Computed values

[DFT (LDA)] Zn2GaAl3O8 (space group R-3m), +2.4% biaxial strain in the (0001) plane, other dimensions held: calculated minimum direct band gap = 3.184 eV
[DFT-HSE06] trigonal Ga2Al2N3Sb (space group P3m1, No. 156), at 5 GPa (remark: without LO-TO splitting): highest Γ-point phonon frequency = 773 cm⁻¹
[DFT-PBEsol] rhombohedral AsGa3N4 (space group R3m, No. 160), on the lattice of InGa3N4 (remark: without LO-TO splitting): highest Γ-point phonon frequency = 643 cm⁻¹
[DFT (LDA)] PdLiIn2 (space group Fm-3m): D(E) averaged from about 0.2 eV below to about 0.2 eV above EF = 0.249 states/eV per atom, mean Fermi velocity ⟨vF⟩ = 10.72 10⁵ m/s
[r²SCAN+D3(BJ)+SOC] trigonal HfV2S6 (hafnium vanadium sulfide) (space group P-31m, No. 162): D(E) averaged from about 0.2 eV below to about 0.2 eV above EF = 0.524 states/eV per atom, largest single-site spin moment (m_max) = 1.181 μ_B, maximum absolute m_orb over all atomic sites = 0.022 μ_B
[CAM-B3LYP] monoclinic Cd4Hg2Se2TeS3 (space group C2, No. 5): calculated Eg = 3.47 eV
[DFT-PBEsol] trigonal Cd6S5Se (space group P31m, No. 157) (remark: without LO-TO splitting): highest Γ-point phonon frequency = 291 cm⁻¹
[HSE12s] NbMn4In (space group F-43m): atomic volume = 18.8 Å³ per atom